Computed values

Compound  System  Method  Remark  Result
clean (100) surface of tungsten  one impact of a neutral 8 eV He atom, normal incidence, impact parameters 1.86 and 1.99 Å to two top-layer W atoms, slab at 0 K, depth measured from the topmost host atom, positive inward  r2SCAN molecular dynamics  one trajectory, not a mean  depth of the projectile at t = 22.8 fs 0.55 Å; depth of the projectile at t = 26.6 fs 0.66 Å; depth of the projectile at t = 40.8 fs -0.10 Å; depth of the projectile at t = 49.3 fs -1.39 Å; depth of the projectile at t = 53 fs -2.04 Å; depth of the projectile at t = 60.2 fs -3.32 Å
clean Si(100) surface with the p(2×2) buckled-dimer reconstruction  one impact of a neutral 50 eV Ar atom, incident at 30° from the normal, on a line that passes 0.40 Å from Si 0.7 Å below the top and 1.33 Å from Si 1.4 Å below the top, slab at 0 K, depths below the host's highest atom, negative above it  r2SCAN molecular dynamics  the slab is thin for this impact; one trajectory, not a mean  depth of the projectile at t = 23.2 fs -0.40 Å; depth of the projectile at t = 30 fs -0.15 Å; depth of the projectile at t = 73.4 fs -0.25 Å; depth of the projectile at t = 121.5 fs -1.27 Å; depth of the projectile at t = 156 fs -2.30 Å; depth of the projectile at t = 201.6 fs -3.85 Å
clean (111) surface of platinum  one impact of a neutral 14.3 eV Xe atom, θ<sub>i</sub> = 45° from the normal, impact parameters b<sub>1</sub> = 1.31 Å and b<sub>2</sub> = 1.61 Å (both top-layer Pt), T<sub>s</sub> = 0 K, depth = 0 at the topmost host atom, negative above  r2SCAN molecular dynamics  one trajectory, not a mean  depth of the projectile at t = 90.4 fs -1.59 Å; depth of the projectile at t = 94.1 fs -1.55 Å; depth of the projectile at t = 131.2 fs -1.81 Å; depth of the projectile at t = 188.6 fs -2.89 Å; depth of the projectile at t = 245.5 fs -4.03 Å; depth of the projectile at t = 283.6 fs -4.78 Å
single-layer MoS<sub>2</sub>  one impact of a neutral 25 eV Ar atom, incident along the normal, on a line that passes 0.98 Å from S at the top and 1.12 Å from Mo 1.6 Å below the top, slab at 0 K, depths below the host's highest atom, negative above it  r2SCAN molecular dynamics  one trajectory, not a mean  depth of the projectile at t = 1.2 fs -3.57 Å; depth of the projectile at t = 7.1 fs -2.92 Å; depth of the projectile at t = 13.1 fs -2.27 Å; depth of the projectile at t = 19.3 fs -1.63 Å; depth of the projectile at t = 26.6 fs -1.00 Å; depth of the projectile at t = 39.6 fs -0.40 Å
bare monoclinic HfO2(-111)  one impact of a neutral 25 eV Ar atom, incident along the normal, aimed at a point 0.1 Å from the highest atom, which is O, on a line that passes 0.10 Å from O at the top and 1.82 Å from Hf 0.9 Å below the top, slab at 0 K, depths below the host's highest atom, negative above it  r2SCAN molecular dynamics  one trajectory, not a mean  depth of the projectile at t = 1.2 fs -3.32 Å; depth of the projectile at t = 7.1 fs -2.67 Å; depth of the projectile at t = 13.1 fs -2.02 Å; depth of the projectile at t = 19.7 fs -1.39 Å; depth of the projectile at t = 21.3 fs -1.26 Å; depth of the projectile at t = 35.2 fs -0.73 Å
C(0001) (graphite)  one impact of a neutral 5 eV Ar atom, θ<sub>i</sub> = 45° from the normal, impact parameters b<sub>1</sub> = 1.26 Å and b<sub>2</sub> = 0.43 Å (both top-layer C), T<sub>s</sub> = 0 K, depth = 0 at the topmost host atom, negative above  r2SCAN molecular dynamics  one trajectory, not a mean  depth of the projectile at t = 98.8 fs -2.51 Å; depth of the projectile at t = 117 fs -2.85 Å; depth of the projectile at t = 135.2 fs -3.19 Å; depth of the projectile at t = 153.3 fs -3.54 Å
rearranged form of amorphous Si3N4 with NH2 and NH  one impact of a neutral 15 eV Ar atom, incident along the normal, aimed at a point 0.1 Å from the highest Si atom, on a line that passes 0.60 Å from H 0.7 Å above the top and 0.66 Å from N at the top, slab at 0 K, depths below the host's highest atom, negative above it  r2SCAN molecular dynamics  one trajectory, not a mean; a learned potential made the glass  depth of the projectile at t = 51.3 fs -0.59 Å; depth of the projectile at t = 76 fs -0.15 Å; depth of the projectile at t = 111.7 fs -0.51 Å; depth of the projectile at t = 134.9 fs -1.03 Å; depth of the projectile at t = 170.3 fs -2.05 Å; depth of the projectile at t = 186.9 fs -2.54 Å
clean (111) surface of copper  one impact of a neutral 25 eV H atom, normal incidence, impact parameters 0.71 and 1.90 Å to two top-layer Cu atoms, slab at 0 K, depth measured from the topmost host atom, positive inward  r2SCAN molecular dynamics  the slab is thin for this impact; one trajectory, not a mean; leaves out the loss to the electrons, which may be larger  depth of the projectile at t = 0.1 fs -2.76 Å; depth of the projectile at t = 1 fs -2.13 Å; depth of the projectile at t = 1.9 fs -1.50 Å; depth of the projectile at t = 2.8 fs -0.87 Å; depth of the projectile at t = 3.8 fs -0.27 Å; depth of the projectile at t = 4.8 fs 0.20 Å